First-principles data

DFT-r2SCAN run on SnInAu4Mg2 (R-3m, no. 166), 119Sn Mössbauer parameters finished: Sn Mössbauer shift δ (w.r.t. CaSnO3 or SnO2) = 2.24 mm/s, Sn Mössbauer ΔE_Q = -0.08 mm/s, EFG V_zz (Sn) = 0.98 ×10²¹ V/m², EFG asymmetry (Sn) = 0.00
DFT-r2SCAN run on SnMg2Rb3F9 (P-3m1, no. 164), 119Sn Mössbauer parameters finished: Sn Mössbauer shift δ (w.r.t. CaSnO3 or SnO2) = 4.56 mm/s, Sn Mössbauer ΔE_Q = 0.17 mm/s, EFG V_zz (Sn) = -2.10 ×10²¹ V/m², EFG asymmetry (Sn) = 0.00
DFT-r2SCAN run on SnGa6 (P4/nbm, no. 125), 119Sn Mössbauer parameters finished: Sn Mössbauer shift δ (w.r.t. CaSnO3 or SnO2) = 3.14 mm/s, Sn Mössbauer ΔE_Q = 0.10 mm/s
DFT-r2SCAN run on SnVNb6 (Pm-3, no. 200), 119Sn Mössbauer parameters finished: Sn Mössbauer shift δ (w.r.t. CaSnO3 or SnO2) = 1.46 mm/s, Sn Mössbauer ΔE_Q = 0.00 mm/s
DFT-r2SCAN run on BaSnVF6 (P1), 119Sn Mössbauer spectrum finished: Sn Mössbauer shift δ (w.r.t. CaSnO3 or SnO2) = 3.74 mm/s, Sn Mössbauer ΔE_Q = 1.48 mm/s, EFG V_zz (Sn) = -17.4 ×10²¹ V/m², EFG asymmetry (Sn) = 0.41
DFT-r2SCAN run on BaCu2Sn (P63/mmc), 119Sn Mössbauer spectrum finished: Sn Mössbauer shift δ (w.r.t. CaSnO3 or SnO2) = 1.53 mm/s, Sn Mössbauer ΔE_Q = -0.11 mm/s
r2SCAN+rVV10 run on BiSnY4N (Cmcm, no. 63), 119Sn Mössbauer parameters finished: Sn Mössbauer shift δ (w.r.t. CaSnO3 or SnO2) = 1.70 mm/s, Sn Mössbauer ΔE_Q = 0.32 mm/s, EFG V_zz (Sn) = -3.90 ×10²¹ V/m², EFG asymmetry (Sn) = 0.06
DFT-r2SCAN run on Sn3PtPdRhLa3 (P-6, no. 174), 119Sn Mössbauer parameters finished: Sn Mössbauer shift δ (w.r.t. CaSnO3 or SnO2) = 1.79 mm/s, Sn Mössbauer ΔE_Q = -0.94 mm/s, EFG V_zz (Sn) = 9.94 ×10²¹ V/m², EFG asymmetry (Sn) = 0.96
DFT-r2SCAN run on Ce3NiPt2InSn2 (Amm2), 119Sn Mössbauer spectrum finished: Sn Mössbauer shift δ (w.r.t. CaSnO3 or SnO2) = 1.81 mm/s, Sn Mössbauer ΔE_Q = -0.89 mm/s, EFG V_zz (Sn) = 9.65 ×10²¹ V/m², EFG asymmetry (Sn) = 0.83
DFT-r2SCAN run on Sn3Pd2Ti3 (P-62m, no. 189), 119Sn Mössbauer parameters finished: Sn Mössbauer shift δ (w.r.t. CaSnO3 or SnO2) = 1.79 mm/s, Sn Mössbauer ΔE_Q = 1.20 mm/s, EFG V_zz (Sn) = -14.5 ×10²¹ V/m², EFG asymmetry (Sn) = 0.11
DFT-r2SCAN run on SnInPd5 (P4/mmm, no. 123), 119Sn Mössbauer parameters finished: Sn Mössbauer shift δ (w.r.t. CaSnO3 or SnO2) = 1.65 mm/s, Sn Mössbauer ΔE_Q = 0.57 mm/s, EFG V_zz (Sn) = -6.84 ×10²¹ V/m², EFG asymmetry (Sn) = 0.00
DFT-r2SCAN run on SnNa15Ge8P (Cmcm, no. 63), 119Sn Mössbauer parameters finished: Sn Mössbauer shift δ (w.r.t. CaSnO3 or SnO2) = 1.96 mm/s, Sn Mössbauer ΔE_Q = -0.67 mm/s, EFG V_zz (Sn) = 7.50 ×10²¹ V/m², EFG asymmetry (Sn) = 0.71
DFT-r2SCAN run on SnFe4Hf (F-43m, no. 216), 119Sn Mössbauer parameters finished: Sn Mössbauer shift δ (w.r.t. CaSnO3 or SnO2) = 1.32 mm/s, Sn Mössbauer ΔE_Q = 0.00 mm/s
r2SCAN+rVV10 run on SnMgAsP (I212121, no. 24), 119Sn Mössbauer parameters finished: Sn Mössbauer shift δ (w.r.t. CaSnO3 or SnO2) = 1.65 mm/s, Sn Mössbauer ΔE_Q = 0.07 mm/s, EFG V_zz (Sn) = -0.82 ×10²¹ V/m², EFG asymmetry (Sn) = 0.42
DFT-r2SCAN run on SnAlCu6 (Pmm2, no. 25), 119Sn Mössbauer parameters finished: Sn Mössbauer shift δ (w.r.t. CaSnO3 or SnO2) = 1.52 mm/s, Sn Mössbauer ΔE_Q = 0.15 mm/s, EFG V_zz (Sn) = -1.71 ×10²¹ V/m², EFG asymmetry (Sn) = 0.63
r2SCAN+rVV10 run on SnFr2Po3 (C2/m, no. 12), 119Sn Mössbauer parameters finished: Sn Mössbauer shift δ (w.r.t. CaSnO3 or SnO2) = 1.96 mm/s, Sn Mössbauer ΔE_Q = 0.92 mm/s, EFG V_zz (Sn) = -10.3 ×10²¹ V/m², EFG asymmetry (Sn) = 0.72
DFT-r2SCAN run on paraelectric tin thiohypodiphosphate, 119Sn Mössbauer parameters finished: Sn Mössbauer shift δ (w.r.t. CaSnO3 or SnO2) = 3.83 mm/s, Sn Mössbauer ΔE_Q = 0.88 mm/s, EFG V_zz (Sn) = -10.1 ×10²¹ V/m², EFG asymmetry (Sn) = 0.55
DFT-r2SCAN run on ZnSn2O10P2 (Fdd2, no. 43), 119Sn Mössbauer parameters finished: Sn Mössbauer shift δ (w.r.t. CaSnO3 or SnO2) = 0.02 mm/s, Sn Mössbauer ΔE_Q = 1.64 mm/s, EFG V_zz (Sn) = -19.4 ×10²¹ V/m², EFG asymmetry (Sn) = 0.35
r2SCAN+rVV10 run on SnCrKTe3 (P21/m, no. 11), 119Sn Mössbauer parameters finished: Sn Mössbauer shift δ (w.r.t. CaSnO3 or SnO2) = 2.91 mm/s, Sn Mössbauer ΔE_Q = 1.02 mm/s, EFG V_zz (Sn) = -12.3 ×10²¹ V/m², EFG asymmetry (Sn) = 0.11
DFT-r2SCAN run on SnZnPt2Ba (I-4m2, no. 119), 119Sn Mössbauer parameters finished: Sn Mössbauer shift δ (w.r.t. CaSnO3 or SnO2) = 1.83 mm/s, Sn Mössbauer ΔE_Q = 0.62 mm/s, EFG V_zz (Sn) = -7.49 ×10²¹ V/m², EFG asymmetry (Sn) = 0.00
r2SCAN+rVV10 run on ordered CsSn0.25Ge0.75Cl3 (Im-3m, no. 229), 119Sn Mössbauer parameters finished: Sn Mössbauer shift δ (w.r.t. CaSnO3 or SnO2) = 4.14 mm/s, Sn Mössbauer ΔE_Q = 0.00 mm/s
DFT-r2SCAN run on Sn2AuAgBa (I-4m2, no. 119), 119Sn Mössbauer parameters finished: Sn Mössbauer shift δ (w.r.t. CaSnO3 or SnO2) = 2.01 mm/s, Sn Mössbauer ΔE_Q = -0.81 mm/s, EFG V_zz (Sn) = 9.23 ×10²¹ V/m², EFG asymmetry (Sn) = 0.58
r2SCAN+rVV10 run on O2SnF5 (C2, no. 5), 119Sn Mössbauer parameters finished: Sn Mössbauer shift δ (w.r.t. CaSnO3 or SnO2) = -0.20 mm/s, Sn Mössbauer ΔE_Q = -1.67 mm/s, EFG V_zz (Sn) = 18.9 ×10²¹ V/m², EFG asymmetry (Sn) = 0.65
DFT-r2SCAN run on Sn2RhY (Cmcm, no. 63), 119Sn Mössbauer parameters finished: Sn Mössbauer shift δ (w.r.t. CaSnO3 or SnO2) = 1.81 mm/s, Sn Mössbauer ΔE_Q = -1.26 mm/s, EFG V_zz (Sn) = 14.5 ×10²¹ V/m², EFG asymmetry (Sn) = 0.57
r2SCAN+rVV10 run on SnCa2SrTe4 (P2/m, no. 10), 119Sn Mössbauer parameters finished: Sn Mössbauer shift δ (w.r.t. CaSnO3 or SnO2) = 3.84 mm/s, Sn Mössbauer ΔE_Q = 0.07 mm/s, EFG V_zz (Sn) = -0.79 ×10²¹ V/m², EFG asymmetry (Sn) = 0.20
r2SCAN+rVV10 run on antiperovskite SnSr3O (Pm-3m, no. 221), 119Sn Mössbauer parameters finished: Sn Mössbauer shift δ (w.r.t. CaSnO3 or SnO2) = 1.70 mm/s, Sn Mössbauer ΔE_Q = 0.00 mm/s
DFT-r2SCAN run on SnZnNb6 (Cmmm, no. 65), 119Sn Mössbauer parameters finished: Sn Mössbauer shift δ (w.r.t. CaSnO3 or SnO2) = 1.43 mm/s, Sn Mössbauer ΔE_Q = 0.34 mm/s, EFG V_zz (Sn) = -4.04 ×10²¹ V/m², EFG asymmetry (Sn) = 0.42
r2SCAN+rVV10 run on ammonium tin tribromide (P21, no. 4), 119Sn Mössbauer parameters finished: Sn Mössbauer shift δ (w.r.t. CaSnO3 or SnO2) = 4.16 mm/s, Sn Mössbauer ΔE_Q = 0.33 mm/s, EFG V_zz (Sn) = -3.92 ×10²¹ V/m², EFG asymmetry (Sn) = 0.39
DFT-r2SCAN run on SnMn2NiO6 (P1, no. 1), 119Sn Mössbauer parameters finished: Sn Mössbauer shift δ (w.r.t. CaSnO3 or SnO2) = 0.31 mm/s, Sn Mössbauer ΔE_Q = -0.40 mm/s, EFG V_zz (Sn) = 4.36 ×10²¹ V/m², EFG asymmetry (Sn) = 0.83
r2SCAN+rVV10 run on tin(II) methylphosphonate (P21/c, no. 14), 119Sn Mössbauer parameters finished: Sn Mössbauer shift δ (w.r.t. CaSnO3 or SnO2) = 3.12 mm/s, Sn Mössbauer ΔE_Q = 2.24 mm/s, EFG V_zz (Sn) = -26.9 ×10²¹ V/m², EFG asymmetry (Sn) = 0.16
DFT-r2SCAN run on Sn2Sc2Y2O (I4/mmm, no. 139), 119Sn Mössbauer parameters finished: Sn Mössbauer shift δ (w.r.t. CaSnO3 or SnO2) = 1.71 mm/s, Sn Mössbauer ΔE_Q = 0.00 mm/s, EFG V_zz (Sn) = -0.01 ×10²¹ V/m², EFG asymmetry (Sn) = 0.00
r2SCAN+rVV10 run on SnGe2Se3 (P3m1, no. 156), 119Sn Mössbauer parameters finished: Sn Mössbauer shift δ (w.r.t. CaSnO3 or SnO2) = 3.52 mm/s, Sn Mössbauer ΔE_Q = 0.36 mm/s, EFG V_zz (Sn) = -4.34 ×10²¹ V/m², EFG asymmetry (Sn) = 0.00